Within r²SCAN, a CuInP<sub>2</sub>S<sub>6</sub>-type CuAlP<sub>2</sub>Se<sub>6</sub> monolayer (in a form with the mobile ion in the middle plane, moved towards the other metal, on the polar form's lattice) (remark: not checked against measurements) is found to have a total energy minus that of the polar form of 103.41 meV per 10-atom cell.
a CuInP<sub>2</sub>S<sub>6</sub>-type CuGaP<sub>2</sub>S<sub>6</sub> monolayer (in a form with the mobile ion in the middle plane, moved towards the other metal, on the polar form's lattice) was studied in LDA (remark: not checked against measurements), where its total energy minus that of the polar form equals 183.23 meV per 10-atom cell.